Calculated properties

At the DD-PBE0 on HSE06 geometries level, a N_B center in h-BN in P6₃/mmc (at the measured lattice, charge +1, spin 1/2, about D3h symmetry, nucleus: B with 3 N at 1.44 to 1.46 Å, 4.35 Å from the atom with the most spin, mean of 3 alike) shows an a_iso(¹¹B) of -1.02 MHz, an A_dip(¹¹B) (A∥ = A_iso + 2A_dip) of 0.33 MHz, a ¹¹B nuclear quadrupole coupling eQV_zz/h of 3.72 MHz and a Voronoi spin population of the atom of 0.002 electrons.
According to DFT-HSE06, B_Al-Zr_Al in wurtzite AlN (charge -1, spin 1, about Cs symmetry, nucleus: B with 3 N at 1.45 to 1.54 Å, part of the defect, 2.98 Å from the atom with the most spin) (remark: sensitive to the k-mesh; in a test radical the isotropic part was over 25% off the all-electron value) has an a_iso(¹¹B) of 22.3 MHz and an A_dip(¹¹B) (A∥ = A_iso + 2A_dip) of 1.54 MHz.
According to r²SCAN on HSE06 geometries, B on C's site next to P on C's site in 4H-SiC in P63mc (4H polytype, charge +1, spin 1/2, on the quasi-cubic site of C and the quasi-cubic site of C, about C1 symmetry, nucleus: B with 4 Si at 1.93 to 2.01 Å, part of the defect and with the most spin) (remark: in a test radical the isotropic part was over 25% off the all-electron value) has an a_iso(¹¹B) of 33.4 MHz and an A_dip(¹¹B) (A∥ = A_iso + 2A_dip) of 21.8 MHz.